{"compound": "zinc blende carborundum", "system": "Be(Si) center, total spin moment of 2 μB in the 0 charge state and 1 μB in the -1 charge state", "method": "HSE", "remark": "the spin is unsure; such energies were too low in their lab check", "E_em for electron capture at q = 0 (vertical, if radiative) [eV]": 1.30, "vertical absorption energy for exciting a valence band electron to the defect at charge 0 [eV]": 0.92}
{"compound": "Ge (germanium)", "system": "nearest-neighbor In(Ge)–In(Ge) pair, total spin moment of 1 μB in the -1 charge state and 0 μB in the -2 charge state", "method": "HISS", "remark": "the pair isn't bound at some charges; such values missed their lab check", "E_em for electron capture at q = -1 (vertical, if radiative) [eV]": 0.14, "vertical electron photoionization energy of the defect in charge state -2 [eV]": 0.49, "vertical emission energy for recombination of a valence band hole with the defect in charge state -2 [eV]": 0.58, "vertical absorption energy for exciting a valence band electron to the defect at charge -1 [eV]": 0.92}
{"compound": "baddeleyite (zirconium(IV) oxide)", "system": "Ag(Zr) center, total spin moment of 1 μB in the 0 charge state and 0 μB in the -1 charge state", "method": "r²SCAN", "remark": "one charge is never the lowest (negative U); the same atoms are lower as another defect; such energies were too low in their lab check", "E_em for electron capture at q = 0 (vertical, if radiative) [eV]": 2.48}
{"compound": "monoclinic HfO2", "space_group": "P21/c", "system": "N on O's site next to a vacancy of O, on the O site with 4 Hf neighbours at a mean 2.20 Å and the O site with 3 Hf neighbours at a mean 2.08 Å, net spin 1 μB at charge 0 and 0 μB at charge -1, in a metastable form at charge -1", "method": "HISS", "remark": "such values missed their lab check", "E_em for electron capture at q = 0 (vertical, if radiative) [eV]": 0.37, "vertical electron photoionization energy of the defect in charge state -1 [eV]": 2.50}